First-principles data

formula	case	theory	remark	F 1s binding energy (referenced to the vacuum level of the adsorbate-free surface, calibrated to one measured line) [eV]
aminated monoclinic HfO2(001), with 3.8 bridging NH2 and 3.8 bridging OH per nm²	F atom (in C4F5; bonded to C; F-C 1.36 Å) of reacted hexafluorobutadiene (split into C4F5 (on O) and F (on Hf)), coverage 0.95 per nm²	HSE06 ΔSCF on r2SCAN+rVV10 geometries	its lab check passed, but had no case like this; the surface is metastable, as it has a lower form; other products may be lower; less sure, as electrons probably drifted into a level that the hole pulls down	691.73
bare, unpassivated (10-10) AlN	F atom (bonded to Al of the surface; the higher in binding energy of 2 such) of reacted MoF6 (split into F4Mo (on Al and N) and 2 × F (on Al)), surface coverage 1.08 nm⁻²	r2SCAN ΔSCF on r2SCAN+rVV10 geometries	its lab check passed, but had no case like this; other products may be lower	689.22